{"formula": "Zr2TiBi", "sg": "Cmcm", "case": "-2.25% uniaxial strain along [001]", "xc": "PET-OMat-S (machine-learned potential)", "remark": "doubtful: it relaxed to a cell whose proportions differ from the given one's by over 8%", "energy relative to the unstrained structure [meV/atom]": 1.276, "tension-positive uniaxial stress [GPa]": -0.795}
{"formula": "tetragonal Zn2GeVP4", "sg": "I-4", "xc": "r²SCAN", "crystal density [g/cm^3]": 3.934, "avg. NN distance rNN [angstrom]": 2.331, "unit-cell edge length a [angstrom]": 5.408, "c-axis length [angstrom]": 10.92, "average distance from the V site to its 4 nearest neighbors [angstrom]": 2.313}